Calculated properties

## Ti in P63/mmc, N migration by the interstitial mechanism, in the slowest direction, within the (001) plane
r²SCAN+rVV10 + harmonic transition-state theory on rescaled r²SCAN geometries and vibrations results
remark: the same calculation in r2SCAN missed its lab check on diffusivities
log10 of the diffusion coefficient in m²/s at 100 °C: -39.9
log10 of the diffusion coefficient in m²/s at 400 °C: -24.7
log10 of the diffusion coefficient in m²/s at 800 °C: -17.7
diffusion E<sub>a</sub> (local Arrhenius slope, 400 °C): 2.52 eV
common logarithm of the diffusion frequency factor D₀ in m²/s at 400 °C: -5.9

## tetragonal copper dialuminide (CuAl<sub>2</sub>) in I4/mcm, chlorine diffusing interstitially, fastest direction: [001]
RPBE + harmonic transition-state theory on rescaled r²SCAN geometries and vibrations results
remark: not checked against measurements; most of the impurity would be trapped at vacancies, so a measured diffusivity would be lower
log10 of the diffusion coefficient in m²/s at 100 °C: -17.3
log10 of the diffusion coefficient in m²/s at 400 °C: -12.4
log10 of the diffusion coefficient in m²/s at 800 °C: -10.1
diffusion E<sub>a</sub> (local Arrhenius slope, 400 °C): 0.82 eV
common logarithm of the diffusion frequency factor D₀ in m²/s at 400 °C: -6.3

## an extra N atom in amorphous WN, mean over cells, no tunneling
PBEsol + harmonic transition-state theory on rescaled r²SCAN geometries and vibrations results
remark: not checked against measurements; a cell of the glass isn't fully settled; a saddle's energy may be too low, if the glass itself settled; one hop may have a higher saddle; leaves out a cell with no converged saddle; exchange with the host's own atoms wasn't searched, and may be easier; for H in metallic glasses such barriers are mostly above the measured ones; a learned potential made the glass; may be off by several orders of magnitude
log10 of the diffusion coefficient in m²/s at 25 °C: -46.6
log10 of the diffusion coefficient in m²/s at 100 °C: -38.5
log10 of the diffusion coefficient in m²/s at 400 °C: -24.3

## orthorhombic titanium disilicide (TiSi<sub>2</sub>) in Cmcm, fluorine diffusing interstitially, [010] direction, where diffusivity is lowest
RPBE + harmonic transition-state theory on rescaled r²SCAN geometries and vibrations results
remark: not checked against measurements; most of the impurity would be trapped at vacancies, so a measured diffusivity would be lower
log10 of the diffusion coefficient in m²/s at 100 °C: -14.0
log10 of the diffusion coefficient in m²/s at 400 °C: -10.3
log10 of the diffusion coefficient in m²/s at 800 °C: -8.8
diffusion E<sub>a</sub> (local Arrhenius slope, 400 °C): 0.59 eV
common logarithm of the diffusion frequency factor D₀ in m²/s at 400 °C: -5.9

## orthorhombic dinickel silicide (Ni<sub>2</sub>Si) in Pnma, hydrogen diffusing interstitially, over-barrier hopping only, along [010], where diffusion is fastest
r²SCAN+rVV10 + harmonic transition-state theory on rescaled r²SCAN geometries and vibrations results
remark: not checked against measurements; reaching this path from the most stable site may cost more
log10 of the diffusion coefficient in m²/s at 100 °C: -12.7
log10 of the diffusion coefficient in m²/s at 400 °C: -9.7
log10 of the diffusion coefficient in m²/s at 800 °C: -8.3
diffusion E<sub>a</sub> (local Arrhenius slope, 400 °C): 0.50 eV
common logarithm of the diffusion frequency factor D₀ in m²/s at 400 °C: -6.0

## cubic rhodium aluminide (RhAl) in Pm-3m, nitrogen diffusing interstitially
PBEsol + harmonic transition-state theory on rescaled r²SCAN geometries and vibrations results
remark: not checked against measurements; most of the impurity would be trapped at vacancies, so a measured diffusivity would be lower
log10 of the diffusion coefficient in m²/s at 100 °C: -8.8
log10 of the diffusion coefficient in m²/s at 400 °C: -7.9
log10 of the diffusion coefficient in m²/s at 800 °C: -7.5
diffusion E<sub>a</sub> (local Arrhenius slope, 400 °C): 0.14 eV
common logarithm of the diffusion frequency factor D₀ in m²/s at 400 °C: -6.9

## Co in P63/mmc, N migration by the interstitial mechanism, ferromagnetic, in the slowest direction, along [001]
PBEsol + harmonic transition-state theory on rescaled RPBE geometries and vibrations results
remark: the same calculation in RPBE missed its lab check on diffusivities
log10 of the diffusion coefficient in m²/s at 100 °C: -24.9
log10 of the diffusion coefficient in m²/s at 400 °C: -16.8
log10 of the diffusion coefficient in m²/s at 800 °C: -13.1
diffusion E<sub>a</sub> (local Arrhenius slope, 400 °C): 1.34 eV
common logarithm of the diffusion frequency factor D₀ in m²/s at 400 °C: -6.8

## cubic nickel monoaluminide (NiAl) in Pm-3m, argon diffusing interstitially
RPBE + harmonic transition-state theory on rescaled r²SCAN geometries and vibrations results
remark: not checked against measurements; the small cell strains the interstitial, raising its energy; the small cell strains the saddle, raising its energy; most of the impurity would be trapped at vacancies, so a measured diffusivity would be lower
log10 of the diffusion coefficient in m²/s at 100 °C: -8.9
log10 of the diffusion coefficient in m²/s at 400 °C: -8.1
log10 of the diffusion coefficient in m²/s at 800 °C: -7.8
diffusion E<sub>a</sub> (local Arrhenius slope, 400 °C): 0.13 eV
common logarithm of the diffusion frequency factor D₀ in m²/s at 400 °C: -7.2

## orthorhombic nickel monosilicide (NiSi) in Pnma, fluorine diffusing interstitially, via kick-out of Si by F, along [100], the slowest diffusion direction
PBEsol + harmonic transition-state theory on rescaled r²SCAN geometries and vibrations results
remark: not checked against measurements; most of the impurity would be trapped at vacancies, so a measured diffusivity would be lower
log10 of the diffusion coefficient in m²/s at 100 °C: -15.2
log10 of the diffusion coefficient in m²/s at 400 °C: -11.4
log10 of the diffusion coefficient in m²/s at 800 °C: -9.7
diffusion E<sub>a</sub> (local Arrhenius slope, 400 °C): 0.63 eV
common logarithm of the diffusion frequency factor D₀ in m²/s at 400 °C: -6.7

## cubic iridium (Ir) in Fm-3m, nitrogen diffusing interstitially
r²SCAN+rVV10 + harmonic transition-state theory on rescaled r²SCAN geometries and vibrations results
remark: the same calculation in r2SCAN missed its lab check on diffusivities
log10 of the diffusion coefficient in m²/s at 100 °C: -36.7
log10 of the diffusion coefficient in m²/s at 400 °C: -23.1
log10 of the diffusion coefficient in m²/s at 800 °C: -16.8
diffusion E<sub>a</sub> (local Arrhenius slope, 400 °C): 2.27 eV
common logarithm of the diffusion frequency factor D₀ in m²/s at 400 °C: -6.1

## orthorhombic rhodium silicide (RhSi) in Pnma, nitrogen diffusing interstitially, fastest direction: [010]
PBEsol + harmonic transition-state theory on rescaled r²SCAN geometries and vibrations results
remark: not checked against measurements
log10 of the diffusion coefficient in m²/s at 100 °C: -18.1
log10 of the diffusion coefficient in m²/s at 400 °C: -12.9
log10 of the diffusion coefficient in m²/s at 800 °C: -10.5
diffusion E<sub>a</sub> (local Arrhenius slope, 400 °C): 0.87 eV
common logarithm of the diffusion frequency factor D₀ in m²/s at 400 °C: -6.4

## tetragonal intermetallic Ru<sub>2</sub>Al<sub>3</sub> in I4/mmm, nitrogen diffusing interstitially, in the (001) plane, along the fastest axis
r²SCAN + harmonic transition-state theory results
remark: not checked against measurements; reaching this path from the most stable site may cost more
log10 of the diffusion coefficient in m²/s at 100 °C: -24.8
log10 of the diffusion coefficient in m²/s at 400 °C: -16.5
log10 of the diffusion coefficient in m²/s at 800 °C: -12.7
diffusion E<sub>a</sub> (local Arrhenius slope, 400 °C): 1.38 eV
common logarithm of the diffusion frequency factor D₀ in m²/s at 400 °C: -6.2

## tetragonal titanium aluminide (TiAl) in P4/mmm, carbon diffusing interstitially, [001] direction, where diffusivity is lowest
PBEsol + harmonic transition-state theory on rescaled r²SCAN geometries and vibrations results
remark: not checked against measurements; run without spin, though r2SCAN would give the crystal moments; reaching this path from the most stable site may cost more
log10 of the diffusion coefficient in m²/s at 100 °C: -40.2
log10 of the diffusion coefficient in m²/s at 400 °C: -24.5
log10 of the diffusion coefficient in m²/s at 800 °C: -17.4
diffusion E<sub>a</sub> (local Arrhenius slope, 400 °C): 2.60 eV
common logarithm of the diffusion frequency factor D₀ in m²/s at 400 °C: -5.1

## hexagonal palladium silicide (Pd<sub>2</sub>Si) in P-62m, hydrogen diffusing interstitially, without tunneling correction, fastest direction, parallel to the (001) plane
r²SCAN+rVV10 + harmonic transition-state theory on rescaled r²SCAN geometries and vibrations results
remark: not checked against measurements
log10 of the diffusion coefficient in m²/s at 100 °C: -9.2
log10 of the diffusion coefficient in m²/s at 400 °C: -8.2
log10 of the diffusion coefficient in m²/s at 800 °C: -7.8
diffusion E<sub>a</sub> (local Arrhenius slope, 400 °C): 0.15 eV
common logarithm of the diffusion frequency factor D₀ in m²/s at 400 °C: -7.1

## hexagonal ruthenium (Ru) in P6<sub>3</sub>/mmc, oxygen diffusing interstitially, fastest direction: [001]
r²SCAN + harmonic transition-state theory results
remark: this method missed its lab check on diffusivities; reaching this path from the most stable site may cost more
log10 of the diffusion coefficient in m²/s at 100 °C: -21.9
log10 of the diffusion coefficient in m²/s at 400 °C: -15.0
log10 of the diffusion coefficient in m²/s at 800 °C: -11.8
diffusion E<sub>a</sub> (local Arrhenius slope, 400 °C): 1.14 eV
common logarithm of the diffusion frequency factor D₀ in m²/s at 400 °C: -6.5

## hexagonal titanium aluminum nitride Ti<sub>2</sub>AlN in P6<sub>3</sub>/mmc, hydrogen diffusing interstitially, ∥ [001], direction of lowest diffusivity, no quantum tunneling
r²SCAN+rVV10 + harmonic transition-state theory on rescaled r²SCAN geometries and vibrations results
remark: not checked against measurements
log10 of the diffusion coefficient in m²/s at 100 °C: -46.9
log10 of the diffusion coefficient in m²/s at 400 °C: -28.2
log10 of the diffusion coefficient in m²/s at 800 °C: -19.6
diffusion E<sub>a</sub> (local Arrhenius slope, 400 °C): 3.09 eV
common logarithm of the diffusion frequency factor D₀ in m²/s at 400 °C: -5.1

## NbN in P-6m2, H migration by the interstitial mechanism, no tunneling, in the fastest direction, along [001]
PBEsol + harmonic transition-state theory on rescaled r²SCAN geometries and vibrations results
remark: not checked against measurements
log10 of the diffusion coefficient in m²/s at 100 °C: -21.5
log10 of the diffusion coefficient in m²/s at 400 °C: -14.3
log10 of the diffusion coefficient in m²/s at 800 °C: -10.9
diffusion E<sub>a</sub> (local Arrhenius slope, 400 °C): 1.21 eV
common logarithm of the diffusion frequency factor D₀ in m²/s at 400 °C: -5.2

## cubic niobium (Nb) in Im-3m, nitrogen diffusing interstitially
r²SCAN+rVV10 + harmonic transition-state theory on rescaled r²SCAN geometries and vibrations results
remark: the same calculation in r2SCAN missed its lab check on diffusivities
log10 of the diffusion coefficient in m²/s at 100 °C: -26.6
log10 of the diffusion coefficient in m²/s at 400 °C: -17.7
log10 of the diffusion coefficient in m²/s at 800 °C: -13.6
diffusion E<sub>a</sub> (local Arrhenius slope, 400 °C): 1.48 eV
common logarithm of the diffusion frequency factor D₀ in m²/s at 400 °C: -6.6

## TiSi in Pnma, H migration by the interstitial mechanism, no tunneling, in the fastest direction, along [010]
PBEsol + harmonic transition-state theory on rescaled r²SCAN geometries and vibrations results
remark: not checked against measurements
log10 of the diffusion coefficient in m²/s at 100 °C: -15.8
log10 of the diffusion coefficient in m²/s at 400 °C: -11.4
log10 of the diffusion coefficient in m²/s at 800 °C: -9.4
diffusion E<sub>a</sub> (local Arrhenius slope, 400 °C): 0.73 eV
common logarithm of the diffusion frequency factor D₀ in m²/s at 400 °C: -5.9